Calculated properties

[DFT (PBEsol)] Cd2SeTe in R3m: transverse speed of sound in a polycrystal = 1.590 km/s, elastic Debye temperature = 169.3 K
[DFT (LDA)] copper(II) telluride in Fm-3m: transverse speed of sound in a polycrystal = 1.926 km/s, elastic Debye temperature = 239.4 K